Simulation summary

With ωB97M-V//r2SCAN+rVV10, we obtain for EtSH adsorbed on α-cristobalite SiO2(101) with 4.9 OCH3 per nm² (coverage 0.61 per nm², reacted: split into C3H8S (with CH3 from the surface, unbound) and H (on O), 1 S-H bond opened) (remark: not checked against measurements; other products may be lower) a reactive adsorption energy E_ads vs. gas-phase adsorbate (more negative = stronger binding) of -1.06 eV.
Calculations on Mn on a Si site at the Si-terminated CoSi2(111)/N-terminated wurtzite AlN(000-1) coincidence interface (on the most open Si position, 1 solute per 1.10 nm², 9:13 surface-cell ratio, 13.9° in-plane rotation, AlN under 0.7% and 0.7% strain) with DFT (r2SCAN) (remark: not checked against measurements; an idealized interface, with no sites tried inside the AlN) yield a segregation energy from substitutional solution in the CoSi2 bulk (negative when the solute is bound) of -0.47 eV.
Calculations on an O atom (bonded to 3 In and 1 Ga; to 2 In and 1 Ga without the defect; 3.14 Å from the defect) at an O vacancy holding two H (charge 0; as two H on metals; the missing O was bonded to 2 In and 2 Ga; nearest metals Ga at 2.2 Å, Ga at 2.2 Å, In at 2.3 Å, In at 2.8 Å and In at 3.4 Å) in amorphous In-Ga-O with In:Ga = 1:1 with LAK on r2SCAN geometries (remark: such values missed their lab check; a learned potential made the glass; the sign means little, as η is near 1) yield a NQCC C_Q for ¹⁷O of -0.83 MHz.
Calculations on the reaction N2H4* → 2 NH2* on Mo(110) precovered with 2.3 acac per nm² (1.75 nm² cell, acac: acetylacetonate) with harmonic transition-state theory on r2SCAN+rVV10//rev-vdW-DF2 (remark: the same calculation in rev-vdW-DF2 missed its lab check on clean surfaces' barriers; the layer has a lower arrangement that the search missed; any barrier to entering the layer is left out) yield a log10(sr) at 300 °C, with sr the reactive sticking coefficient without blocking by the layer of 0.0.
Calculations on the reaction WH2(cyclo[CCHCHCHCH])(Cp)* → WH2(Cp)* + cyclo[CCHCHCHCH]* on W(110) with harmonic transition-state theory on r2SCAN+rVV10//rev-vdW-DF2 (remark: the same calculation in rev-vdW-DF2 missed its lab check on barriers; an adsorbate's ring lies on the surface, and has nearly left its metal) yield a log10(kf/s⁻¹) at 200 °C of 1.4, a log10(kf/s⁻¹) at 300 °C of 3.5 and a log10(kf/s⁻¹) at 400 °C of 5.0.
With hybrid DFT (HSE06), we obtain for a sulfur–zirconium defect pair (SO–ZrHf) in baddeleyite-type hafnia (charge state -1, total spin 1/2, O site with CN = 3 (avg. O–Hf 2.08 Å), point group ≈ C1) a net spin magnetization summed over all Hf sites of 0.22 electrons, a net spin magnetization summed over all O sites of 0.28 electrons, a net spin magnetization summed over all S sites of 0.02 electrons and a net spin magnetization summed over all Zr sites of 0.48 electrons.
With r2SCAN+rVV10 with HSE06 band edges + a polaron self-interaction correction, we obtain for Li on Mg's site in MgZnSe2 in P-4m2 (an ordered alloy, in the growth that favours it most, with chemical potentials relative to the elements of -2.1 eV for Li and -2.88 eV for Mg) (remark: not checked against measurements) an E_f(q = 0, EF = E_VBM) of 1.00 eV.
Calculations on the etch step *Al + *OH + HCl(g) → *Al-Cl + H2O(g) (HCl turning OH into H2O) on AlN(0001), with OH on three in four of the top Al atoms and H2O on the rest (1.00 nm² cell) with r2SCAN+rVV10 (remark: one edge is a state of the slab's back; other bonds change too; the polar slab has an unscreened field; the surface is metastable, as it has a lower form) yield a vacuum-aligned highest occupied level of the product slab, free of gaseous products of -7.08 eV and a vacuum-aligned lowest unoccupied level of the product slab, free of gaseous products of -3.64 eV.
With hybrid DFT (HSE06), we obtain for Co2PdTa4Se12 in C2/m (r2SCAN structure, axes b < a < c) (remark: without dispersion, so weakly bound layers or chains may lie too far apart; its Fermi surface is small, so slight doping could change this greatly; this method found a gap on its coarse mesh, which may be false) a product of bulk resistivity and electron mean free path ρ0λ (constant λ, conductivity averaged over directions) of 178 ×10⁻¹⁶ Ω m².
Calculations on monolayer CuScP2Se6 in the CuInP2S6 structure (nonpolar reference, fully relaxed) with DFT-PBEsol (remark: not checked against measurements) yield an energy measured from the polar state of -6.48 meV per 10-atom cell.
Calculations on the recoil ejection of SO2 from the surface of monolayer of MoS2, then modified (S replaced by 2 O: 5.7 per nm²) (recoil: 1.678 eV to whole SO2, direction: outward normal, S-O bonds to surface: 2, depth of group's S below highest atom: 0.71 Å, cell: 1.40 nm², temperature: 0 K, one trajectory) with r2SCAN molecular dynamics (remark: may be off, as the trajectory didn't conserve energy well) yield a potential energy change at 35.04 fs of 1.16 eV, a potential energy change at 248.04 fs of 0.68 eV, a potential energy change at 305.03 fs of 0.91 eV, a potential energy change at 368.03 fs of 0.59 eV, a potential energy change at 437.03 fs of 0.79 eV and a potential energy change at 512.03 fs of 0.75 eV.
With r2SCAN+rVV10, we obtain for polar orthorhombic (Pca21) HfO2 with Sr on 3.12% of the cation sites and Nb on 6.25% of the cation sites (stress-free, one quasi-random Hf29Nb2SrO64 cell, uniform polarization reversal with the polar and spacer layers swapping roles) (remark: another path to the same state is lower) a volume per cation at the transition state of 35.37 Å3 and a calculated band gap (at the transition state) of 3.91 eV.